DFT results

W(110)-(2×1)-O (0.5 ML, threefold hollow sites), reaction MoO2Cl2 → MoO2Cl* + Cl*, slab cell with a surface area of 1.13 nm² | rev-vdW-DF2//r2SCAN+rVV10 (remark: r2SCAN+rVV10 missed its lab check on barriers; a bond of the adsorbed molecule is much longer than in the gas; a lower path may exist; a structure isn't fully relaxed; other bonds change too) | activation barrier from the adsorbed state 0.31 eV
bare TiN(100), reaction ZrCp(NMe2)3 → Zr(C5H5)(NMe2)2* + NMe2* (ZrCp(NMe2)3 = (cyclopentadienyl)tris(dimethylamido)zirconium), 1.16 nm² cell | r2SCAN+rVV10 (remark: a structure isn't fully relaxed; crowded by its periodic images) | Bader charge on the reacting Ti atom in the transition state 1.89 e | Bader charge on the reacting Zr atom in the transition state 1.95 e | Bader charge on the reacting N atom in the transition state -1.19 e
amorphous SiO2 with 4.1 OH per nm², carrying the product of O-H* + Mo(PhEt)2 → O-Mo(PhEt)(PhEt·H)*, reaction Mo(PhEt)(PhEt·H)* + H2 → MoH(PhEt)(PhEt·H)* + H* (with that H on an atom that held the fragment, and then MoC16H22 leaves to the gas), 1.45 nm² cell, gas at 10 Pa | transition-state theory on optB88-vdW//r2SCAN+rVV10 (remark: not checked against measurements; a lower path may exist; an approximate top, which may be no true saddle; one patch of a glass that a learned potential made; the precursor's own reaction is doubtful; the saddle covers only part of the step; the slab has a lower form) | Arrhenius Ea of the reaction from the adsorbed state at 250 °C 0.96 eV | log10(k/s⁻¹) from the adsorbed state at 250 °C 1.9 | log10(k_−1/s⁻¹) for the reverse step at 250 °C 6.2 | log10 of the reactive sticking probability at 250 °C -12.1
clean (0001) facet of Ru, reaction Cu(hfac)2 → C10HCuF12O4* + H* (by C-H scission; Cu(hfac)2 = bis(hexafluoroacetylacetonato)copper) at a full inhibitor layer of (dimethylamino)trimethylsilane (bound by SiMe3(NMe2) → SiC5H14N* + ½ H2; 1.9 per nm²), slab cell with a surface area of 1.57 nm² | r2SCAN+rVV10 (remark: not checked against measurements; an unconfirmed saddle; the adsorbed precursor is ionized, so this holds only at about one per cell; the inhibitors move aside, over an unknown barrier) | activation barrier from the adsorbed state 0.81 eV
clean (111) facet of Cu, tricarbonyl(1,3-cyclohexadiene)ruthenium adsorbed on a full inhibitor layer of acetic acid (bound by AcOH → C2H3O2* + ½ H2; 6.7 per nm²), slab cell with a surface area of 1.48 nm² | optB88-vdW//r2SCAN+rVV10 (remark: not checked against measurements) | energy change on adsorption of the intact molecule (negative if bound) -0.51 eV
(0001) surface of wurtzite CoO bearing 5.7 bridging OH groups per square nanometre, representing cobalt native oxide, reaction C2H5O* → C2H4 + OH* at a full inhibitor layer of ethanol (bound by EtOH + OH* → C2H5O* + H2O; 5.7 per nm²), slab cell with a surface area of 1.40 nm² | transition-state theory on rev-vdW-DF2//r2SCAN+rVV10 (remark: r2SCAN+rVV10 missed its lab check on layers' densities and losses; the initial surface has a lower form; the reference surface relaxed to a lower form; this method nearly closes the oxide's gap; with estimated vibrations) | 250 °C rate constant in the forward direction, as log10(k/s⁻¹) -4.2
a-Si3N4 with 4.3 NH2/nm² and 4.3 NH/nm², reaction [C9H21NO3Si]H* + Ru(EtCp)2 → [C9H21NO3Si]Ru(EtCp)* + EtCpH (Ru(EtCp)2 = bis(ethylcyclopentadienyl)ruthenium) at a full inhibitor layer of (3-aminopropyl)triethoxysilane (bound by APTES → SiC9H22NO3* + H*; 1.7 per nm²), in-plane cell area 1.16 nm², pressure of the gas 10 Pa | transition-state theory on rev-vdW-DF2//r2SCAN+rVV10 (remark: not checked against measurements; a spectator ligand has slipped on or left its metal; an unconfirmed saddle; its edge-sharing tetrahedra may be unusually reactive; one patch of a glass that a learned potential made; the reference layer relaxed to a lower form; the separated products may be too high; the slab has a lower form; with estimated vibrations) | log10(net TOF / s⁻¹) at 150 °C, without competing reactions -33.9 | log10(net TOF / s⁻¹) at 250 °C, without competing reactions -27.7 | log10(net TOF / s⁻¹) at 350 °C, without competing reactions -23.5
amorphous HfO2 with 6.7 OH per nm², reaction O-H* + Hf(NMe2)4 → O-Hf(NMe2)3* + HNMe2 (Hf(NMe2)4 = tetrakis(dimethylamido)hafnium) at a full inhibitor layer of imidazole (bound by imidazole + OH* → C3H3N2* + H2O; 3.3 per nm²), 1.19 nm² cell | r2SCAN+rVV10 (remark: one patch of a glass that a learned potential made) | interatomic distance between the reacting hydrogen and nitrogen atoms at the transition state 1.48 angstrom | interatomic distance between the reacting hafnium and oxygen atoms at the transition state 3.96 angstrom | interatomic distance between the reacting oxygen and hydrogen atoms at the transition state 1.11 angstrom | interatomic distance between the reacting hafnium and nitrogen atoms at the transition state 2.13 angstrom
W native oxide, modeled as a-WO3 with 4.1 OH/nm², reaction [C4H9O3P]H* + MoO2Cl2 → [C4H9O3P]MoO2Cl* + HCl at a full inhibitor layer of butylphosphonic acid (bound by BuPO3H2 + OH* → PC4H10O3* + H2O; 1.4 per nm²), slab cell with a surface area of 1.46 nm² | rev-vdW-DF2//r2SCAN+rVV10 (remark: not checked against measurements; one patch of a glass that a learned potential made) | ETS relative to the separated reactants -0.04 eV | activation barrier from the adsorbed state 0.54 eV | reaction energy with the products still adsorbed, referenced to the separated reactants -0.28 eV | reaction energy including product desorption, relative to the separated reactants -0.01 eV
Mo(110)-(2×1)-O (0.5 ML, threefold hollow sites), reaction Ru(tmm)(CO)3 → Ru(tmm)(CO)2* + CO* (Ru(tmm)(CO)3 = tricarbonyl(trimethylenemethane)ruthenium) at a full inhibitor layer of (dimethylamino)trimethylsilane (bound by SiMe3(NMe2) → SiC3H9* + C2H6N*; 1.1 per nm²), less one molecule per cell,, slab cell with a surface area of 1.82 nm² | r2SCAN+rVV10 (remark: not checked against measurements) | ETS relative to the separated reactants -0.84 eV | change in transition-state energy on inhibition, inhibited minus uninhibited, most favourable site on each surface -0.38 eV | reaction energy with the products still adsorbed, referenced to the separated reactants -1.21 eV
amorphous Al2O3 with 7.2 OH per nm², reaction O-H* + AlMe2(OiPr) → O-AlMe2* + iPrOH (AlMe2(OiPr) = isopropoxodimethylaluminium) at a full inhibitor layer of aniline (bound by aniline + OH* → C6H6N* + H2O; 4.5 per nm²), less one molecule per cell,, 1.11 nm² cell | ωB97M-V//r2SCAN+rVV10 (remark: not checked against measurements; one patch of a glass that a learned potential made; the slab has a lower form; the top may be a constrained point on the way into the layer) | ETS relative to the separated reactants -0.11 eV | change in transition-state energy on inhibition, inhibited minus uninhibited, most favourable site on each surface 2.22 eV
Si(100)-(2×1) with one Si–NH2 and one Si–H per dimer and all Si–NH2 sites along the same edge of the row, reaction [C4H9S]* + MoO2Cl2 → Cl* + [C4H9S]MoO2Cl at a full inhibitor layer of butanethiol (bound by BuSH + NH2* → C4H9S* + NH3; 3.4 per nm²), less one molecule per cell,, slab cell with a surface area of 1.18 nm² | r2SCAN+rVV10 (remark: not checked against measurements) | ETS relative to the separated reactants 0.07 eV | activation barrier from the adsorbed state 1.24 eV | reaction energy with the products still adsorbed, referenced to the separated reactants -0.76 eV | reaction energy including product desorption, relative to the separated reactants 0.20 eV
a-Ta2O5 slab with 4.7 surface OH per nm², MoCl5 adsorbed on a full inhibitor layer of ethanol (bound by EtOH + OH* → C2H5O* + H2O; 4.7 per nm²), less one molecule per cell,, in-plane cell area 1.27 nm², pressure of the gas 10 Pa | transition-state theory on HSE06-D3(BJ)//r2SCAN+rVV10 (remark: not checked against measurements; it binds more strongly between the inhibitors; one patch of a glass that a learned potential made; rates may be too high at low temperature; the slab has a lower form; with estimated vibrations) | log10(equilibrium coverage) of the molecularly adsorbed species at 400 °C, as a fraction of sites and with reactions neglected -3.2
disordered RuO2 layer on Ru(0001), with 3.8 OH per nm² (a model of ruthenium's native oxide), bis(cyclopentadienyl)ruthenium adsorbed, 1.57 nm² cell, gas at 10 Pa | transition-state theory on rev-vdW-DF2//r2SCAN+rVV10 (remark: not checked against measurements; its electronic state is in doubt; one patch of a glass that a learned potential made) | log10(equilibrium coverage) of the molecularly adsorbed species at 250 °C, as a fraction of sites and with reactions neglected -5.0
Si0.5Ge0.5(100) whose mixed Si-Ge dimers bear OH on Si and H on Ge, on alternating sides of the row, reaction Ru(tmm)(CO)3 → Ru(tmm)(CO)2* + CO (Ru(tmm)(CO)3 = tricarbonyl(trimethylenemethane)ruthenium) at a full inhibitor layer of (dimethylamino)trimethylsilane (bound by SiMe3(NMe2) + H* → SiC3H9* + C2H7N; 3.3 per nm²), slab cell with a surface area of 1.22 nm² | r2SCAN+rVV10 (remark: not checked against measurements; from a constrained structure, not a true saddle; one random arrangement of the alloy) | ETS relative to the separated reactants 5.77 eV | activation barrier from the adsorbed state 6.25 eV | change in transition-state energy on inhibition, inhibited minus uninhibited, most favourable site on each surface 4.71 eV
amorphous MoO3 with 4.1 OH per nm² (a model of molybdenum's native oxide), reaction Ru(tmm)(CO)3 → Ru(tmm)(CO)2* + CO (Ru(tmm)(CO)3 = tricarbonyl(trimethylenemethane)ruthenium) at a full inhibitor layer of bis(dimethylamino)dimethylsilane (bound by SiMe2(NMe2)2 + H* → SiC4H12N* + C2H7N; 2.0 per nm²), less one molecule per cell,, 1.46 nm² cell | optB88-vdW//r2SCAN+rVV10 (remark: not checked against measurements; one patch of a glass that a learned potential made) | reaction energy with the products still adsorbed, referenced to the separated reactants 0.19 eV | reaction energy including product desorption, relative to the separated reactants 0.46 eV